Relaxed structures from a DFT study of interstitial H near the interface of orthorhombic HfO2(100) on amorphous SiO2

They can include metastable forms and reference structures, such as a clean host or a free molecule. Learned potentials proposed many of the starting structures, and made any amorphous part.

A periodic cell (HHf50O174Si37, charge -1), relaxed in r2SCAN:
262
Lattice="11.2608 0 0 0.0512 11.2991 0 0 0 25.829" pbc="T T T"
O 9.65 7.962 0.043
O 11.152 10.251 0.031
O 6.733 0.962 0.194
O 9.291 1.841 0.199
O 2.87 5.972 0.161
O 4.931 7.562 0.232
O 0.352 6.765 0.301
O 7.253 8.758 0.293
O 4.835 4.048 0.365
O 2.457 10.885 0.391
Hf 9.126 4.037 0.779
Hf 2.401 1.866 0.947
Hf 1.073 4.96 0.954
Hf 3.553 9.26 1.075
Hf 11.229 8.583 1.165
Hf 5.888 2.731 1.339
Hf 4.623 5.759 1.266
Hf 6.85 10.542 1.323
Hf 10.456 0.661 1.435
Hf 8.206 7.259 1.521
O 10.935 3.512 1.706
O 4.214 1.576 1.783
O 6.557 6.098 1.79
O 8.816 10.771 1.755
O 1.851 8.396 1.862
O 9.11 5.36 2.343
O 7.706 3.258 2.36
O 2.054 3.414 2.438
O 5.236 10.071 2.39
O 0.988 1.109 2.462
O 9.932 7.957 2.59
O 3.231 5.578 2.673
O 4.152 7.875 2.697
O 11.036 10.221 2.663
O 6.456 0.989 2.759
O 0.697 6.078 2.917
O 7.423 8.914 2.889
O 5.289 4.006 2.961
O 9.782 1.615 3.144
O 3.001 10.679 3.057
Hf 7.247 5.075 3.455
Hf 4.572 0.528 3.585
Hf 0.257 2.876 3.584
Hf 2.339 7.27 3.557
Hf 9.254 9.719 3.669
Hf 5.621 8.629 3.938
Hf 7.914 1.817 4.005
Hf 3.452 4.072 4.004
Hf 10.085 6.322 3.951
Hf 1.26 10.873 3.978
O 3.489 1.987 4.473
O 10.258 4.193 4.502
O 5.839 6.453 4.482
O 1.273 8.766 4.51
O 8.086 11.079 4.566
O 0.51 1.329 5.024
O 7.264 3.571 5.031
O 5.046 10.34 5.011
O 2.72 5.844 5.128
O 9.483 8.155 5.085
O 1.668 3.575 5.211
H 6.448 6.359 5.242
O 10.69 10.37 5.245
O 6.146 1.305 5.329
O 8.428 5.787 5.259
O 3.985 8.057 5.297
O 4.628 4.277 5.744
O 0.11 6.539 5.702
O 6.902 8.775 5.67
O 2.454 11.074 5.746
O 9.099 2.018 5.782
Hf 0.072 8.61 6.219
Hf 2.287 1.838 6.261
Hf 9.057 4.062 6.266
Hf 6.828 10.862 6.259
Hf 4.431 6.339 6.355
Hf 10.324 0.646 6.584
Hf 5.835 2.896 6.619
Hf 1.287 5.151 6.61
Hf 8.141 7.458 6.604
Hf 3.624 9.653 6.595
O 6.37 6.252 7.045
O 1.901 8.518 7.134
O 4.104 1.761 7.192
O 10.88 3.971 7.164
O 8.635 10.794 7.175
O 0.821 1.159 7.588
O 5.383 10.209 7.637
O 7.589 3.454 7.706
O 3.077 5.657 7.706
O 9.884 7.965 7.665
O 8.724 5.705 7.836
O 10.998 10.2 7.803
O 1.972 3.394 7.916
O 4.227 7.954 7.892
O 6.497 1.167 7.955
O 7.498 8.553 8.342
O 9.728 1.757 8.437
O 5.217 3.993 8.409
O 0.733 6.252 8.353
O 3.062 10.785 8.385
Hf 4.713 0.661 8.922
Hf 0.175 2.898 8.924
Hf 6.907 5.228 8.87
Hf 2.452 7.428 8.884
Hf 9.199 9.737 8.865
Hf 1.208 10.821 9.123
Hf 10.149 6.43 9.18
Hf 7.886 1.946 9.32
Hf 3.395 4.041 9.326
Hf 5.67 8.697 9.277
O 5.665 6.596 9.673
O 1.184 8.763 9.657
O 10.258 4.351 9.819
O 3.506 1.97 9.974
O 8.223 11.236 9.96
O 0.623 1.248 10.094
O 2.706 5.835 10.249
O 9.544 8.174 10.24
O 5.128 10.456 10.234
O 10.657 10.378 10.343
O 7.255 3.735 10.377
O 8.359 5.982 10.388
O 3.855 8.192 10.543
O 6.142 1.479 10.597
O 1.579 3.555 10.607
O 4.614 4.305 11.044
O 11.25 6.573 11.015
O 6.944 8.931 10.97
O 2.239 10.833 11.113
O 9.078 2.223 11.157
Hf 4.437 6.4 11.425
Hf 0.113 8.672 11.429
Hf 2.159 1.573 11.488
Hf 8.993 4.285 11.469
Hf 6.7 10.95 11.636
Hf 9.925 0.436 11.661
Hf 1.218 5.279 11.831
Hf 8.195 7.558 11.831
Hf 5.884 3.061 12.072
O 6.352 6.343 12.149
O 1.8 8.236 12.298
Hf 3.332 9.495 12.278
O 10.802 4.003 12.495
O 0.271 1.496 12.596
O 8.427 11.045 12.579
O 2.996 5.81 12.812
O 3.461 1.019 12.933
O 9.865 8.173 12.878
O 10.955 10.314 12.92
O 8.757 5.803 12.969
O 6.078 1.278 13.099
O 5.164 10.363 13.051
O 1.894 3.29 13.228
O 7.451 3.796 13.198
O 4.596 7.724 13.165
Si 0.279 2.89 13.386
O 4.539 3.429 13.57
Si 6.077 7.205 13.566
O 7.27 8.245 13.552
Si 4.779 0.521 13.745
O 0.788 5.851 13.766
Si 10.311 9.277 14.003
Si 7.8 5.138 14.122
O 2.724 9.866 14.166
Si 2.271 6.123 14.302
Si 3.156 3.512 14.354
O 6.465 5.983 14.61
O 0.32 8.726 14.824
O 11.022 2.711 14.857
O 9.179 9.604 15.113
O 2.88 4.883 15.156
O 2.545 7.434 15.18
Si 1.897 8.924 15.163
O 4.75 0.679 15.376
O 2.833 2.346 15.439
O 8.696 4.957 15.453
O 0.393 0.293 15.943
Si 11.05 1.768 16.166
Si 4.074 1.826 16.332
O 9.505 7.335 16.413
O 5.02 3.153 16.512
O 9.494 1.568 16.554
Si 9.197 8.924 16.597
Si 9.4 5.748 16.69
O 1.822 9.521 16.692
O 10.797 4.998 17.034
Si 0.58 10.462 17.126
O 0.573 2.617 17.297
O 7.47 3.062 17.267
O 7.769 9.109 17.393
O 10.432 9.658 17.375
Si 6.013 3.56 17.721
O 3.641 1.387 17.837
Si 8.669 2.152 17.809
Si 11.06 3.792 18.101
O 6.073 5.13 18.141
O 8.611 5.541 18.069
O 0.835 0.009 18.476
O 8.04 0.915 18.618
O 9.702 3.074 18.667
Si 7.065 8.867 18.862
O 5.554 2.7 19.009
Si 7.329 5.771 18.986
O 5.452 9.001 19.143
Si 4.231 1.819 19.305
O 0.679 4.298 19.328
O 7.316 7.341 19.282
O 1.297 6.869 19.663
Si 8.412 0.058 19.933
O 7.777 9.904 19.875
Si 0.332 10.919 19.945
O 0.571 9.341 20.027
O 10.038 11.214 20.048
O 4.67 0.488 20.08
O 3.293 2.639 20.361
O 7.487 5.017 20.398
Si 1.177 5.409 20.36
O 3.096 8.702 20.394
Si 1.562 8.206 20.547
Si 4.703 8.744 20.585
O 2.647 5.073 20.906
O 0.981 0.453 21.116
O 7.931 0.885 21.203
O 5.102 4.322 21.159
O 5.201 7.393 21.327
Si 3.588 3.879 21.406
O 0.188 5.507 21.64
Si 4.672 0.144 21.67
Si 6.596 4.584 21.675
O 5.11 9.887 21.664
O 1.082 7.924 22.068
O 3.247 0.362 22.328
O 7.244 3.236 22.259
Si 7.208 1.639 22.397
Si 1.689 0.65 22.542
O 5.695 1.09 22.481
O 6.51 5.733 22.809
Si 0.461 6.609 22.812
Si 5.47 6.977 22.88
O 3.418 3.644 23.002
O 1.424 2.139 23.114
O 4.091 6.623 23.622
O 10.364 6.793 23.649
O 8.031 1.293 23.743
O 6.172 8.169 23.737
O 1.226 10.88 23.651
O 1.627 6.176 23.821
Si 2.545 2.834 24.114
Si 2.831 6.911 24.642
O 3.325 1.701 24.935
O 2.672 8.444 25.116
Si 7.873 1.807 25.245
Si 10.132 6.446 25.239
Si 1.159 11.06 25.242
Si 5.888 8.595 25.258
O 10.679 4.784 25.442
O 1.908 3.572 25.46
O 7.375 3.316 25.561
O 5.206 10.019 25.631
O 0.628 1.242 25.746
O 8.6 5.858 25.712

A periodic cell (HHf50O174Si37, net moment 1 μB), relaxed in r2SCAN:
262
Lattice="11.2608 0 0 0.0512 11.2991 0 0 0 25.829" pbc="T T T"
O 9.653 7.985 0.012
O 11.169 10.227 0.033
O 6.709 1.079 0.12
O 2.881 6.01 0.171
O 4.932 7.636 0.219
O 9.275 1.91 0.302
O 0.345 6.769 0.34
O 7.238 8.827 0.251
O 4.885 4.152 0.414
O 2.453 10.922 0.389
Hf 2.403 1.837 0.95
Hf 9.076 4.123 0.954
Hf 1.098 4.965 0.967
Hf 3.556 9.303 1.09
Hf 11.255 8.586 1.196
Hf 6.815 10.676 1.236
Hf 5.889 2.784 1.321
Hf 4.619 5.877 1.31
Hf 10.426 0.609 1.432
Hf 8.201 7.396 1.405
O 8.78 10.674 1.723
O 4.246 1.588 1.753
O 10.863 3.695 1.847
O 6.562 6.21 1.878
O 1.859 8.434 1.897
O 0.94 1.099 2.45
O 7.638 3.335 2.419
O 2.014 3.391 2.44
O 5.309 10.054 2.379
O 8.867 5.593 2.577
O 4.158 7.872 2.647
O 9.895 7.908 2.562
O 6.551 0.926 2.684
O 3.177 5.573 2.657
O 11.01 10.197 2.68
O 5.255 4.125 2.995
O 0.716 6.116 2.958
O 7.479 8.648 2.994
O 3.03 10.704 3.031
O 9.751 1.621 3.111
Hf 4.637 0.56 3.594
H 5.414 2.626 3.607
Hf 0.246 2.839 3.614
Hf 7.054 5.135 3.647
Hf 2.416 7.314 3.614
Hf 9.248 9.672 3.709
Hf 7.908 1.813 4.017
Hf 3.361 4.078 4.03
Hf 10.27 6.291 4.021
Hf 5.63 8.578 3.956
Hf 1.279 10.849 3.978
O 3.41 1.946 4.458
O 10.283 4.222 4.517
O 5.806 6.514 4.486
O 1.242 8.754 4.503
O 8.081 11.057 4.545
O 0.494 1.292 5.022
O 7.252 3.574 5.046
O 5.041 10.334 5.01
O 2.723 5.815 5.119
O 9.522 8.087 5.052
O 1.641 3.553 5.221
O 8.431 5.819 5.205
O 3.918 8.059 5.239
O 6.16 1.283 5.324
O 10.671 10.345 5.255
O 4.633 4.24 5.712
O 0.159 6.513 5.739
O 6.907 8.792 5.691
O 2.428 11.038 5.745
O 9.113 2.029 5.76
Hf 2.283 1.796 6.273
Hf 9.062 4.078 6.284
Hf 4.552 6.331 6.266
Hf 0.07 8.612 6.26
Hf 6.826 10.845 6.279
Hf 10.314 0.633 6.599
Hf 8.082 7.407 6.59
Hf 3.634 9.646 6.603
Hf 5.826 2.874 6.66
Hf 1.346 5.123 6.665
O 6.392 6.199 7.106
O 1.91 8.512 7.129
O 4.105 1.729 7.179
O 10.885 3.959 7.168
O 8.636 10.787 7.171
O 0.818 1.135 7.59
O 9.861 7.933 7.634
O 5.39 10.204 7.648
O 7.603 3.428 7.705
O 3.144 5.64 7.684
O 8.742 5.667 7.822
O 4.266 7.941 7.837
O 10.995 10.174 7.807
O 1.977 3.377 7.917
O 6.494 1.156 7.955
O 7.495 8.526 8.336
O 9.73 1.736 8.428
O 5.231 3.935 8.421
O 0.761 6.235 8.357
O 3.065 10.771 8.377
Hf 4.719 0.64 8.945
Hf 0.176 2.874 8.936
Hf 6.919 5.199 8.896
Hf 2.499 7.405 8.864
Hf 9.189 9.704 8.868
Hf 1.215 10.789 9.136
Hf 10.162 6.403 9.173
Hf 7.893 1.919 9.335
Hf 3.406 4.027 9.337
Hf 5.674 8.672 9.283
O 1.203 8.729 9.646
O 5.667 6.571 9.676
O 10.265 4.329 9.817
O 8.219 11.21 9.943
O 3.504 1.95 9.97
O 0.618 1.221 10.1
O 2.712 5.817 10.243
O 9.556 8.142 10.223
O 5.123 10.431 10.246
O 10.66 10.344 10.341
O 7.265 3.702 10.392
O 8.37 5.956 10.38
O 3.862 8.168 10.512
O 6.144 1.451 10.601
O 1.586 3.532 10.606
O 4.624 4.285 11.044
O 11.251 6.543 11.013
O 6.959 8.913 10.958
O 9.098 2.196 11.149
O 2.243 10.813 11.107
Hf 4.44 6.381 11.425
Hf 0.129 8.639 11.424
Hf 2.163 1.553 11.496
Hf 9.003 4.261 11.478
Hf 6.709 10.925 11.647
Hf 9.953 0.411 11.664
Hf 1.226 5.258 11.837
Hf 8.206 7.537 11.83
Hf 5.889 3.04 12.091
O 6.358 6.329 12.143
O 1.822 8.208 12.282
Hf 3.346 9.479 12.278
O 10.81 3.979 12.499
O 0.283 1.475 12.606
O 8.443 11.026 12.567
O 3.008 5.785 12.814
O 3.475 0.996 12.928
O 9.872 8.159 12.87
O 10.977 10.289 12.914
O 8.761 5.786 12.966
O 6.091 1.257 13.107
O 4.603 7.717 13.145
O 5.177 10.345 13.06
O 1.899 3.27 13.237
O 7.457 3.781 13.205
Si 0.283 2.87 13.4
O 7.277 8.235 13.54
O 4.539 3.406 13.574
Si 6.083 7.196 13.558
Si 4.79 0.503 13.755
O 0.798 5.836 13.763
Si 10.324 9.258 14.001
Si 7.803 5.129 14.126
O 2.727 9.85 14.152
Si 2.28 6.104 14.304
Si 3.159 3.491 14.366
O 6.464 5.975 14.604
O 0.333 8.697 14.814
O 11.013 2.691 14.867
O 9.197 9.604 15.11
O 2.882 4.865 15.162
O 2.565 7.419 15.169
Si 1.907 8.905 15.155
O 4.757 0.669 15.383
O 2.836 2.324 15.449
O 8.697 4.964 15.458
O 0.398 0.289 15.96
Si 11.039 1.756 16.184
Si 4.083 1.818 16.343
O 9.504 7.343 16.409
O 5.015 3.158 16.503
O 9.484 1.551 16.578
Si 9.208 8.934 16.602
Si 9.4 5.759 16.694
O 1.839 9.507 16.678
O 10.794 5.002 17.034
Si 0.605 10.448 17.129
O 7.464 3.087 17.246
O 0.558 2.611 17.314
O 7.783 9.138 17.402
O 10.453 9.652 17.379
Si 6.009 3.595 17.701
Si 8.648 2.17 17.81
O 3.671 1.384 17.856
Si 11.045 3.797 18.104
O 6.073 5.169 18.108
O 8.615 5.569 18.079
O 0.952 11.265 18.487
O 7.984 0.962 18.64
O 9.68 3.092 18.667
Si 7.067 8.904 18.868
O 5.548 2.767 19.01
Si 7.318 5.804 18.973
O 5.452 9.054 19.15
Si 4.251 1.855 19.317
O 0.659 4.306 19.335
O 7.297 7.372 19.28
O 1.251 6.89 19.673
Si 8.415 0.096 19.93
O 7.788 9.934 19.886
Si 0.334 10.934 19.943
O 10.049 11.289 19.971
O 4.737 0.557 20.122
O 0.511 9.353 20.103
O 3.285 2.663 20.361
O 7.458 5.047 20.387
Si 1.15 5.424 20.359
O 3.064 8.725 20.368
Si 1.535 8.22 20.56
Si 4.673 8.778 20.57
O 2.624 5.101 20.907
O 0.98 0.471 21.119
O 7.982 0.901 21.236
O 5.072 4.361 21.172
O 5.169 7.422 21.309
Si 3.563 3.906 21.404
Si 4.694 0.18 21.701
Si 6.573 4.615 21.665
O 0.176 5.504 21.655
O 5.052 9.905 21.677
O 1.099 7.911 22.095
O 3.265 0.455 22.339
O 7.21 3.262 22.25
Si 7.243 1.667 22.41
Si 1.693 0.678 22.538
O 5.758 1.05 22.55
O 6.49 5.769 22.803
Si 0.458 6.599 22.823
Si 5.448 7.013 22.857
O 3.383 3.674 23.006
O 1.396 2.152 23.141
O 4.072 6.68 23.622
O 1.246 10.891 23.645
O 10.358 6.763 23.67
O 6.157 8.212 23.711
O 8.117 1.41 23.754
O 1.608 6.18 23.863
Si 2.522 2.857 24.117
Si 2.819 6.945 24.648
O 3.322 1.742 24.948
O 2.645 8.474 25.146
Si 7.918 1.922 25.246
Si 5.86 8.665 25.215
Si 1.153 11.068 25.232
Si 10.15 6.436 25.259
O 1.884 3.578 25.487
O 10.64 4.785 25.511
O 7.422 3.421 25.603
O 5.196 10.095 25.598
O 0.593 1.237 25.753
O 8.601 5.893 25.807

A periodic cell (HHf50O174Si37, charge +1), relaxed in r2SCAN:
262
Lattice="11.2608 0 0 0.0512 11.2991 0 0 0 25.829" pbc="T T T"
O 9.633 8 0.001
O 11.162 10.253 0.027
O 6.736 1.059 0.113
O 2.845 6.041 0.203
O 4.911 7.717 0.191
O 9.278 1.922 0.283
O 0.296 6.755 0.344
O 7.226 8.853 0.253
O 2.45 10.95 0.373
O 4.856 4.158 0.644
Hf 2.42 1.865 0.931
Hf 9.053 4.122 0.925
Hf 1.042 4.936 0.9
Hf 3.538 9.337 1.085
Hf 11.267 8.595 1.169
Hf 5.923 2.707 1.309
Hf 4.611 5.995 1.27
Hf 6.822 10.681 1.256
Hf 10.442 0.621 1.415
Hf 8.206 7.404 1.396
O 8.771 10.711 1.739
O 4.231 1.549 1.76
O 10.842 3.695 1.824
O 6.552 6.173 1.897
O 1.857 8.425 1.899
O 0.959 1.108 2.443
O 2.009 3.441 2.42
O 7.653 3.355 2.404
O 5.333 10.061 2.405
O 9.92 7.912 2.545
O 8.892 5.617 2.559
O 4.168 7.899 2.619
O 6.476 1.032 2.709
O 11.009 10.204 2.663
O 3.425 5.569 2.78
O 0.794 6.082 2.956
O 7.494 8.633 2.984
O 3.017 10.656 3.013
O 9.77 1.626 3.101
O 5.309 3.717 3.233
Hf 4.582 0.502 3.593
Hf 0.246 2.84 3.6
Hf 2.442 7.31 3.616
Hf 7.138 5.164 3.664
Hf 9.259 9.664 3.71
Hf 7.952 1.802 4.016
H 5.651 3.201 3.98
Hf 10.321 6.289 4.007
Hf 5.648 8.561 3.966
Hf 1.26 10.842 3.979
Hf 3.3 4.061 4.078
O 3.443 1.944 4.452
O 10.282 4.219 4.498
O 5.835 6.49 4.478
O 1.251 8.737 4.5
O 8.065 11.063 4.513
O 0.494 1.287 5.013
O 7.257 3.576 5.032
O 9.537 8.08 5.037
O 5.041 10.319 5.014
O 1.624 3.534 5.227
O 2.692 5.817 5.157
O 8.458 5.82 5.186
O 3.936 8.037 5.226
O 10.678 10.34 5.244
O 6.133 1.323 5.284
O 4.62 4.225 5.727
O 0.149 6.499 5.743
O 6.923 8.801 5.678
O 2.444 11.032 5.722
O 9.113 2.023 5.757
Hf 2.285 1.778 6.282
Hf 9.073 4.077 6.294
Hf 4.552 6.314 6.278
Hf 0.073 8.601 6.265
Hf 6.814 10.871 6.268
Hf 10.316 0.626 6.61
Hf 8.085 7.41 6.592
Hf 3.637 9.632 6.61
Hf 5.824 2.867 6.701
Hf 1.347 5.121 6.693
O 6.4 6.187 7.095
O 1.916 8.502 7.123
O 8.632 10.776 7.147
O 4.104 1.721 7.184
O 10.885 3.946 7.165
O 0.827 1.121 7.588
O 9.865 7.927 7.627
O 5.399 10.198 7.64
O 7.614 3.422 7.704
O 3.156 5.629 7.703
O 8.748 5.664 7.811
O 4.272 7.932 7.828
O 10.994 10.17 7.801
O 6.496 1.152 7.937
O 1.976 3.369 7.917
O 7.498 8.509 8.326
O 9.735 1.721 8.418
O 5.236 3.926 8.431
O 0.764 6.232 8.358
O 3.067 10.758 8.367
Hf 0.179 2.865 8.947
Hf 6.927 5.196 8.905
Hf 2.509 7.401 8.877
Hf 9.185 9.7 8.867
Hf 4.723 0.629 8.954
Hf 1.218 10.777 9.144
Hf 10.163 6.399 9.179
Hf 7.901 1.909 9.343
Hf 5.68 8.662 9.286
Hf 3.404 4.02 9.352
O 1.2 8.722 9.639
O 5.669 6.563 9.669
O 10.264 4.321 9.81
O 8.207 11.199 9.921
O 3.503 1.938 9.967
O 0.616 1.213 10.102
O 2.709 5.812 10.249
O 9.555 8.138 10.216
O 5.122 10.421 10.243
O 10.657 10.338 10.338
O 7.269 3.696 10.391
O 8.373 5.949 10.376
O 3.865 8.159 10.501
O 6.145 1.443 10.589
O 1.589 3.525 10.602
O 6.963 8.905 10.947
O 4.623 4.28 11.044
O 11.247 6.535 11.013
O 9.106 2.186 11.139
O 2.241 10.804 11.103
Hf 4.438 6.376 11.43
Hf 0.13 8.631 11.427
Hf 2.167 1.543 11.502
Hf 9.005 4.255 11.483
Hf 6.71 10.916 11.646
Hf 9.97 0.404 11.671
Hf 1.227 5.255 11.846
Hf 8.209 7.531 11.834
Hf 5.89 3.035 12.099
O 6.357 6.328 12.139
O 1.827 8.195 12.27
Hf 3.347 9.473 12.291
O 10.814 3.971 12.493
O 0.292 1.47 12.61
O 8.447 11.018 12.551
O 3.013 5.78 12.819
O 3.482 0.982 12.923
O 9.874 8.153 12.867
O 10.981 10.278 12.916
O 8.761 5.78 12.964
O 6.096 1.25 13.098
O 4.604 7.718 13.139
O 5.184 10.338 13.06
O 1.906 3.267 13.229
O 7.461 3.777 13.202
Si 0.291 2.867 13.402
O 7.276 8.235 13.531
O 4.543 3.399 13.573
Si 6.083 7.194 13.556
Si 4.798 0.496 13.757
O 0.802 5.831 13.765
Si 10.325 9.248 14.006
Si 7.804 5.126 14.13
O 2.721 9.841 14.152
Si 2.284 6.097 14.311
Si 3.162 3.485 14.368
O 6.463 5.973 14.598
O 0.335 8.682 14.811
O 11.026 2.694 14.867
O 9.195 9.595 15.109
O 2.885 4.856 15.165
O 2.571 7.414 15.171
Si 1.905 8.896 15.163
O 4.766 0.668 15.38
O 2.837 2.311 15.441
O 8.694 4.961 15.461
O 0.396 0.283 15.956
Si 11.041 1.752 16.182
Si 4.085 1.814 16.342
O 9.498 7.338 16.409
O 5.006 3.161 16.504
O 9.48 1.555 16.554
Si 9.201 8.927 16.605
Si 9.396 5.755 16.701
O 1.833 9.502 16.681
O 10.789 4.994 17.034
Si 0.597 10.444 17.128
O 7.457 3.087 17.23
O 0.555 2.603 17.316
O 7.777 9.133 17.405
O 10.447 9.647 17.377
Si 6.008 3.594 17.701
Si 8.64 2.164 17.788
O 3.669 1.375 17.852
Si 11.036 3.787 18.103
O 6.074 5.163 18.123
O 8.613 5.568 18.087
O 0.939 11.259 18.486
O 7.98 0.943 18.602
O 9.669 3.079 18.657
Si 7.058 8.903 18.87
O 5.552 2.755 19.006
Si 7.318 5.805 18.985
O 5.439 9.045 19.146
Si 4.251 1.851 19.309
O 0.641 4.296 19.341
O 7.292 7.374 19.291
O 1.221 6.89 19.669
Si 8.399 0.103 19.91
O 7.767 9.944 19.888
Si 0.316 10.933 19.94
O 10.032 11.293 19.979
O 4.73 0.553 20.12
O 0.486 9.353 20.115
O 3.284 2.665 20.348
O 3.043 8.729 20.349
O 7.463 5.061 20.409
Si 1.133 5.422 20.352
Si 1.517 8.22 20.551
Si 4.65 8.776 20.559
O 2.612 5.109 20.894
O 0.976 0.476 21.106
O 5.067 4.381 21.144
O 7.958 0.946 21.193
O 5.127 7.419 21.316
Si 3.561 3.918 21.375
Si 4.689 0.174 21.695
Si 6.558 4.632 21.671
O 0.169 5.497 21.66
O 5.031 9.898 21.672
O 1.108 7.903 22.095
O 3.263 0.457 22.343
O 7.174 3.276 22.277
Si 7.228 1.678 22.39
Si 1.691 0.68 22.518
O 5.756 1.036 22.552
O 6.45 5.779 22.82
Si 0.445 6.601 22.814
Si 5.418 7.03 22.861
O 3.393 3.69 22.984
O 1.405 2.152 23.132
O 1.236 10.9 23.634
O 8.12 1.404 23.726
O 4.05 6.707 23.659
O 10.339 6.782 23.656
O 6.14 8.242 23.698
O 1.577 6.184 23.885
Si 2.536 2.867 24.085
Si 2.777 6.968 24.659
O 3.358 1.785 24.946
Si 7.928 1.914 25.214
Si 10.117 6.446 25.235
O 2.586 8.494 25.164
Si 5.858 8.732 25.189
Si 1.148 11.09 25.215
O 1.881 3.596 25.445
O 10.6 4.779 25.465
O 7.394 3.403 25.584
O 5.197 10.152 25.604
O 0.599 1.261 25.744
O 8.573 5.903 25.793
